DFT-PBEsol gives ScGaN2 [R-3m] a harmonic mean of the directional hole effective masses of 0.642 m₀.

DFT-PBE predicts that β-lithium gallium oxide (+0.5% (010) biaxial strain) has a harmonic mean of the directional hole effective masses of 1.171 m₀, an E<sub>strain</sub> of 0.233 meV/atom and a ⟨σ<sub>∥</sub>⟩ (tension positive) of 0.808 GPa.